| Compound | System | Theory | Remark | Result |
|---|---|---|---|---|
| In_2 on Si(100)-(2×1) fully terminated by H at one H per dimer atom | lowest form found, unreacted with the surface | rev-vdW-DF2 | the same calculation in r2SCAN+rVV10 missed its lab check; rests on an intact structure that is metastable against reacting with the surface; the flat form isn't level | binding energy per atom against isolated adatoms (positive if bound) 0.23 eV; energy to detach one atom as an isolated adatom 0.46 eV; binding energy per atom against free atoms (positive if bound) 1.33 eV |
| cluster of 3 palladium atoms on the ruthenium (0001) surface with a quarter monolayer of oxygen ordered (2×2) in hcp hollow sites | lowest form found, unreacted with the surface | DFT-PBEsol | the same calculation in r2SCAN+rVV10 missed its lab check; rests on an intact structure that is metastable against reacting with the surface | binding energy per atom against isolated adatoms (positive if bound) 0.19 eV; energy to detach one atom as an isolated adatom 0.45 eV; energy per atom relative to the bulk metal 0.58 eV; binding energy per atom against free atoms (positive if bound) 3.86 eV |
| 4-atom rhodium nucleus on the clean GaN(10-10) surface | lowest form found, unreacted with the surface | DFT-PBEsol | the same calculation in r2SCAN+rVV10 missed its lab check; a larger cell may hold a lower, longer shape | binding energy per atom against isolated adatoms (positive if bound) 1.01 eV; energy to detach one atom as an isolated adatom 1.32 eV; energy per atom relative to the bulk metal 1.90 eV; binding energy per atom against free atoms (positive if bound) 4.77 eV; energy to split into adsorbed clusters of 2 and 2 atoms 1.00 eV |
| Au ad-cluster of 2 atoms on W(110) | lowest form found, unreacted with the surface | DFT-PBEsol | the same calculation in r2SCAN+rVV10 missed its lab check | binding energy per atom against isolated adatoms (positive if bound) 0.03 eV; energy to detach one atom as an isolated adatom 0.06 eV; energy per atom relative to the bulk metal -0.42 eV; binding energy per atom against free atoms (positive if bound) 4.15 eV |
| Ta ad-cluster of 3 atoms on Al(111) | lowest form found, unreacted with the surface | DFT-PBEsol | the same calculation in r2SCAN+rVV10 missed its lab check | binding energy per atom against isolated adatoms (positive if bound) 1.78 eV; energy per atom relative to the bulk metal 2.05 eV; binding energy per atom against free atoms (positive if bound) 6.88 eV |
| 3-atom Al cluster on TiN(111) terminated by a complete O layer at the positions of the next N layer | lowest form found, unreacted with the surface | RPBE | the same calculation in r2SCAN+rVV10 missed its lab check; an idealized termination | binding energy per atom against isolated adatoms (positive if bound) -0.15 eV; energy to detach one atom as an isolated adatom -0.19 eV; energy per atom relative to the bulk metal 0.30 eV; binding energy per atom against free atoms (positive if bound) 2.85 eV |
| m-HfO2(-111)-supported Co_2 cluster (bare support) | lowest form found, unreacted with the surface | rev-vdW-DF2 | the same calculation in r2SCAN+rVV10 missed its lab check; rests on an intact structure that is metastable against reacting with the surface | binding energy per atom against isolated adatoms (positive if bound) 0.93 eV; energy to detach one atom as an isolated adatom 1.85 eV |
| α-Al2O3(0001)-supported Ta_5 cluster (bare support) | lowest form found, unreacted with the surface | rev-vdW-DF2 | the same calculation in r2SCAN+rVV10 missed its lab check | binding energy per atom against isolated adatoms (positive if bound) 2.25 eV; energy to detach one atom as an isolated adatom 3.08 eV; energy per atom relative to the bulk metal 2.26 eV; binding energy per atom against free atoms (positive if bound) 6.00 eV; energy to split into adsorbed clusters of 3 and 2 atoms 4.16 eV |
| 2-atom molybdenum nucleus on the clean TaC(100) surface | lowest form found, unreacted with the surface | r²SCAN+rVV10 | this method missed its lab check | binding energy per atom against isolated adatoms (positive if bound) 0.89 eV; energy to detach one atom as an isolated adatom 1.79 eV; energy per atom relative to the bulk metal 2.09 eV; binding energy per atom against free atoms (positive if bound) 3.90 eV |
| a 6-atom W cluster on bare MgO(100) | lowest form found, unreacted with the surface | rev-vdW-DF2 | the same calculation in r2SCAN+rVV10 missed its lab check | binding energy per atom against isolated adatoms (positive if bound) 3.90 eV; energy to detach one atom as an isolated adatom 4.99 eV; energy per atom relative to the bulk metal 3.16 eV; binding energy per atom against free atoms (positive if bound) 5.57 eV; energy to split into adsorbed clusters of 4 and 2 atoms 5.99 eV; energy to split into adsorbed clusters of 3 and 3 atoms 6.60 eV |
| 4-atom tantalum nucleus on the clean TiC(100) surface | lowest form found, unreacted with the surface | DFT-PBEsol | the same calculation in r2SCAN+rVV10 missed its lab check | binding energy per atom against isolated adatoms (positive if bound) 1.07 eV; energy per atom relative to the bulk metal 1.51 eV; binding energy per atom against free atoms (positive if bound) 7.42 eV; energy to split into adsorbed clusters of 2 and 2 atoms 2.88 eV |
| 3-atom nickel nucleus on the clean InP(110) surface | lowest form found, including any reaction with the surface | DFT-PBEsol | the same calculation in r2SCAN+rVV10 missed its lab check; an atom lies within the surface; it reacts with the surface, and a lower structure may well be missing | binding energy per atom against isolated adatoms (positive if bound) 0.60 eV; energy per atom relative to the bulk metal 0.27 eV; binding energy per atom against free atoms (positive if bound) 5.19 eV |
| α-MoO3(010)-supported Ru_5 cluster (bare support) | lowest form found, unreacted with the surface | r²SCAN+rVV10 | this method missed its lab check; may include a change of the surface itself | binding energy per atom against isolated adatoms (positive if bound) 0.67 eV; energy per atom relative to the bulk metal 2.21 eV; binding energy per atom against free atoms (positive if bound) 4.46 eV; energy to split into adsorbed clusters of 3 and 2 atoms 0.22 eV |
| a 5-atom Al cluster on Ir(111) | lowest form found, unreacted with the surface | r²SCAN+rVV10 | this method missed its lab check; a larger cell may hold a lower, longer shape | binding energy per atom against isolated adatoms (positive if bound) 0.17 eV; energy to detach one atom as an isolated adatom 0.23 eV; energy per atom relative to the bulk metal -1.19 eV; binding energy per atom against free atoms (positive if bound) 4.93 eV; energy to split into adsorbed clusters of 3 and 2 atoms 0.28 eV |
| 6-atom silver nucleus on the clean ZrN(100) surface | lowest form found, unreacted with the surface | RPBE | the same calculation in r2SCAN+rVV10 missed its lab check; a larger cell may hold a lower, longer shape; a cluster changed between flat and heaped in this method | binding energy per atom against isolated adatoms (positive if bound) 0.16 eV; energy per atom relative to the bulk metal 0.38 eV; binding energy per atom against free atoms (positive if bound) 1.63 eV; energy to split into adsorbed clusters of 4 and 2 atoms 0.58 eV; energy to split into adsorbed clusters of 3 and 3 atoms 0.96 eV |
| aluminum cluster (n = 2) on a graphene support | lowest form found, unreacted with the surface | r²SCAN+rVV10 | this method missed its lab check | binding energy per atom against isolated adatoms (positive if bound) 0.12 eV; energy to detach one atom as an isolated adatom 0.23 eV; energy per atom relative to the bulk metal 2.61 eV; binding energy per atom against free atoms (positive if bound) 1.13 eV |